At the TPSS level, neutral Ga on the Te site (Ga$_{Te}$) in triclinic MgGaAlSe$_3$Te [P1, No. 1] (35 atoms per supercell, pure elements as reference) (remark: doubtful: it includes the strain energy of another functional's geometry) shows a formation energy of 2.50 eV.
At the GAM level, neutral In on the As site (In$_{As}$) (next to 4 In) in monoclinic In$_7$GaP$_6$As$_2$ [Pm, No. 6] (32 atoms per supercell, pure elements as reference) (remark: doubtful: it includes the strain energy of another functional's geometry) shows a formation energy of 2.74 eV.
According to DFT-r2SCAN, the neutral Al vacancy (V$_{Al}$) (site 6 of 6) in rhombohedral InAl$_6$Sb$_7$ [R3m, No. 160] (42 atoms per supercell, pure elements as reference) has a formation energy of 3.04 eV.
At the r2SCAN+D3(BJ)-ATM level, neutral Mg on the La site (Mg$_{La}$) in rhombohedral MgLa$_2$MoO$_6$ [R$\bar{3}$, No. 148] (30 atoms per supercell, pure elements as reference) (remark: doubtful: it includes the strain energy of another functional's geometry) shows a formation energy of 3.14 eV.
At the OFR2 level, the neutral Mg vacancy (V$_{Mg}$) (site 3 of 3) in rhombohedral Mg$_3$MoO$_6$ [R3, No. 146] (70 atoms per supercell, pure elements as reference) (remark: doubtful: it includes the strain energy of another functional's geometry) shows a formation energy of 8.00 eV.
According to DFT-r2SCAN, neutral Nb on the Bi site (Nb$_{Bi}$) in tetragonal BiNbO$_4$ (bismuth orthoniobate) [I4$_1$/a, No. 88] (24 atoms per supercell, pure elements as reference) has a formation energy of -1.29 eV.
At the r2SCAN+D3(BJ)-ATM level, the neutral In vacancy (V$_{In}$) (site 2 of 2) in orthorhombic ordered In$_{0.75}$Al$_{0.25}$Sb [Amm2, No. 38] (32 atoms per supercell, pure elements as reference) (remark: doubtful) shows a formation energy of 2.77 eV.
At the DFT-r2SCAN level, neutral Hf on the Pd site (Hf$_{Pd}$) in tetragonal HfPd$_2$In [P4/mmm, No. 123] (32 atoms per supercell, pure elements as reference) shows a formation energy of 1.52 eV.